## O-Ru(C6H6)(chd·H)*-modified a-HfO2 (6.7 OH per square nanometre), the chemisorbed product of O-H* + Ru(C6H6)(chd) → O-Ru(C6H6)(chd·H)*, H2 adsorbed, slab cell with a surface area of 1.19 nm²
r2SCAN+rVV10 results
remark: not checked against measurements; one patch of a glass that a learned potential made
ΔE_ads for the molecularly adsorbed state (negative = stable): -0.13 eV

## TiN(111), with a full layer of O in the places of the next N, and H on one O in three, carrying the product of O-H* + RuCpEt(CO)2 → O-RuEt(CO)2* + CpH, H2 adsorbed, 0.93 nm² cell
rev-vdW-DF2//r2SCAN+rVV10 results
remark: not checked against measurements; the precursor's own reaction is doubtful
ΔE_ads for the molecularly adsorbed state (negative = stable): -0.11 eV